Simulation summary

| compound | space group | system | theory | remark | surface energy [J/m2] |
|---|---|---|---|---|---|
| ReOF4 | C2/c | (001) surface, ending in F (out of ReF2) over O, F, Re, 2 F, F, F, ReF (out of ReF2), F, O, O, F, ReF2, O, F, F, Re, F, 2 F, 2 F, F, Re, F, F, O, ReF2 and F | r2SCAN+rVV10 | - | 0.2 |
| Sr2Zn2Sb2O (10-11) surface | P6_3/mmc, no. 194 | top layer a half-occupied layer of SrZn2, then O | r2SCAN | - | 0.8 |
| yttrium palladium selenide (Y7Pd2Se2) | Imm2, no. 44 | (100) surface, top layer Y7Pd2Se2, then Y7Pd2Se2 | r2SCAN | - | 1.1 |
| antiperovskite Mn3AgN (111) surface | Pm-3m, no. 221 | top layer a half-occupied layer of N, then Mn3Ag | r2SCAN | - | 1.8 |
| barium aluminum borate difluoride (BaAl(BO3)F2) | P-62c, no. 190 | (10-12) surface, top layer F (out of OF), then O (out of OF) and F | r2SCAN | - | 0.7 |
| SrPtIn6 | P4/mmm | (102) surface, ending in In over In and In | r2SCAN | - | 0.6 |
| red copper oxide (Cu2O) | P2_1/m, no. 11 | (100) surface, top layer a half-occupied layer of Cu, then O | r2SCAN | - | 0.5 |
| scandium zirconium nitride (ScZr5N4) | C2/m, no. 12 | (100) surface, top layer Zr2N, then ScZrN2 | r2SCAN | - | 1.5 |
| niobium vanadium oxide (NbVO5) | Pnma, no. 62 | (011) surface, top layer O, then a half-occupied layer of O and V | r2SCAN | - | 0.6 |
| NiInGaF6 | P312 | (0001) surface, ending in half a plane of In over 3 F | r2SCAN+U | - | 0.1 |
| Na2CuV2O4F6·2H2O (001) surface | P2_1/c, no. 14 | top layer H, then H and O | r2SCAN | - | 0.3 |
| Na2Ni(SeO4)2·2H2O (001) surface | P-1, no. 2 | top layer O2H, then H | r2SCAN+U | - | 0.2 |
| Zn2Ge2AsP3 (100) surface | C2, no. 5 | top layer a half-occupied layer of P, then ZnGe | r2SCAN | - | 1.0 |
| vanadium aluminum germanide (V2Al5Ge5) | Cmcm, no. 63 | (010) surface, top layer Al, then Ge and 2 Al | r2SCAN | - | 1.1 |
| La2PS (100) surface | P4/mmm, no. 123 | top layer a half-occupied layer of LaS, then LaP | r2SCAN+rVV10 | - | 1.2 |
| tungsten manganese boride (WMn2B4) | Immm, no. 71 | (011) surface, top layer a half-occupied layer of W, then Mn | r2SCAN | - | 2.9 |
| Al2GeO4F2 (010) surface | Pnma, no. 62 | top layer F, then AlO | r2SCAN | - | 1.1 |
| C15 LaPt2 (111) surface | - | top layer a half-occupied layer of Pt, then La | r2SCAN | - | 1.4 |
| beta-TeO2 | Pbca | (001) surface, ending in half a plane of Te over half a plane of O, half a plane of O, half a plane of Te and Te | r2SCAN+rVV10 | - | 0.4 |
| BiCuPdS3 | P212121 | (001) surface, ending in Cu over 2 S | r2SCAN | - | 0.3 |
| C15 Laves phase BaPd2 | Fd-3m | (100) surface, ending in half a plane of Ba over 2 Pd | r2SCAN | - | 0.9 |
| strontium oxyorthosilicate (Sr3SiO5) | I4/mcm, no. 140 | (100) surface, top layer Sr, then 2 O | r2SCAN | The ionisation energy lies outside the usual range, so it may be wrong | 1.1 |
| Tl2CeP2S7 (10-2) surface | P2_1/c, no. 14 | top layer Tl, then S | r2SCAN+rVV10 | - | 0.2 |
| La3Pt4 intermetallic | R-3, no. 148 | (11-20) surface, top layer a half-occupied layer of Pt, then La | r2SCAN | - | 0.9 |